{"compound": "initially bare Ge(100), with buckled dimers (p(2×2)), then modified (added O: 3.1 per nm²)", "system": "recoil ejection of O from the surface, kick along the outward normal to the O atom, which has 2 O-Ge bonds to the surface and lies 0.13 Å below the highest atom, 1.28 nm² cell at 0 K, one trajectory after a recoil of 7.963 eV", "method": "r2SCAN molecular dynamics", "force on O at 5.55 fs (positive back toward the surface) [eV/Å]": 2.06, "force on O at 11.51 fs (positive back toward the surface) [eV/Å]": 4.17, "force on O at 17.35 fs (positive back toward the surface) [eV/Å]": 4.44, "force on O at 26.32 fs (positive back toward the surface) [eV/Å]": 2.19, "force on O at 37.54 fs (positive back toward the surface) [eV/Å]": 1.18, "force on O at 50.85 fs (positive back toward the surface) [eV/Å]": 0.80}
{"compound": "bare (001)-oriented monoclinic ZrO2, reconstructed", "system": "recoil ejection of O from the surface, 1.07 nm² slab at 0 K, O launched at 12.44 eV along the outward normal from 1.62 Å below the top atom, 3 bonds to substrate Zr, single run", "method": "r2SCAN molecular dynamics", "force on O at 4.45 fs (positive back toward the surface) [eV/Å]": 2.20, "force on O at 9.11 fs (positive back toward the surface) [eV/Å]": 3.27, "force on O at 13.29 fs (positive back toward the surface) [eV/Å]": 4.60, "force on O at 19.02 fs (positive back toward the surface) [eV/Å]": 4.74, "force on O at 25.66 fs (positive back toward the surface) [eV/Å]": 2.63, "force on O at 31.9 fs (positive back toward the surface) [eV/Å]": 2.46}